1. GaN(10-10) with all Ga on-top sites singly occupied by NH2 and all N on-top sites by H, band of the wag of NH2 bonded to Ga (mixed with the rock of NH2 bonded to Ga; the higher in wavenumber of 2 such; one mode per cell) at the reacting site after the step N-H* + HfCl4 → N-HfCl3* + HCl, computational cell 1.0 nm² in area: PBEsol (remark: the product may have lower forms) harmonic frequency 737 cm^-1
2. AlClI(a) → AlI(a) + Cl(a) on the Al-terminated (100) face of NiAl: r2SCAN+rVV10//rev-vdW-DF2 (remark: the same calculation in rev-vdW-DF2 missed its lab check) intrinsic activation energy of the surface step, from the adsorbed reactant 0.28 eV
3. Ga-Zn-O in the amorphous phase (Ga:Zn at. ratio 1:5), 11 O atoms (those within 4 Å of the defect) at interstitial H (charge -1; as H on metal; nearest metals Zn at 1.7 Å, Zn at 2.0 Å, Zn at 2.4 Å, Zn at 2.5 Å and Zn at 2.9 Å): r²SCAN (remark: not checked against measurements; a learned potential made the glass; usually not the lowest form at this charge; without the cell's charged background, about 0.2 eV higher per unit of positive charge) mean initial-state ΔE_B(O 1s) relative to the same atoms with no defect -0.09 eV
4. the reaction Ti(N(CH3)2)3(Cp)* → Ti(CH3NCH2)(N(CH3)2)2(Cp)* + H* on Si-terminated C49-TiSi2(021) (axes a < c < b): harmonic transition-state theory on RPBE//rev-vdW-DF2 300 °C reverse rate constant per site at unit coverages, log10(k/s⁻¹) 13.1, log10 of the reaction probability per incident gas molecule at 300 °C -13.5
5. gaseous ZnMe(CH2Ph), name: (benzyl)(methyl)zinc: G0W0@ωB97X-D3(BJ)//ωB97X-D3(BJ) (remark: not checked against measurements) E_B of occupied level 2 (numbered from the HOMO, degenerate levels grouped) 9.0 eV, E_B of occupied level 3 (numbered from the HOMO, degenerate levels grouped) 10.0 eV, E_B of occupied level 4 (numbered from the HOMO, degenerate levels grouped) 11.4 eV, E_B of occupied level 5 (numbered from the HOMO, degenerate levels grouped) 11.9 eV, E_B of occupied level 6 (numbered from the HOMO, degenerate levels grouped) 12.8 eV, E_B of occupied level 7 (numbered from the HOMO, degenerate levels grouped) 13.1 eV
6. the reaction Cu(dmap)2* → Cu(dmap)* + dmap* on Al-terminated θ-CuAl2(001) precovered with 21.9 Cu per nm², 1.83 nm² cell, dmap: 1-dimethylamino-2-propoxide: r2SCAN+rVV10//rev-vdW-DF2 (remark: the same calculation in rev-vdW-DF2 missed its lab check on clean surfaces' barriers; the layer has a lower arrangement that the search missed; the saddle has no imaginary mode on a rigid slab; the layer rearranges into a lower form than its reference; the layer is metastable) E_TS relative to the gas-phase reactant -4.55 eV
7. clean Rh(111), Cl atom (bonded to 3 Rh of the surface) of reacted SiHCl3 (split into Cl2Si (on Rh), H (on Rh) and Cl (on Rh)), surface coverage 1.01 nm⁻²: RPBE ΔSCF on r2SCAN+rVV10 geometries (remark: its lab check passed, but had no case like this; other products may be lower) Cl 2p3/2 BE (vs. E_F, one-point calibration to experiment) 198.68 eV
8. bare β-Si3N4 (0001) surface, O atom (bonded to C; O-C 1.14 Å; one of 3 alike) of intact adsorbed Mo(CO)6, surface coverage 0.67 nm⁻²: r2SCAN+rVV10 (remark: the surface is metastable, as it has a lower form; at best metastable, as a reacted form is lower) vertical position with respect to the top non-H surface atom prior to adsorption 4.0 Å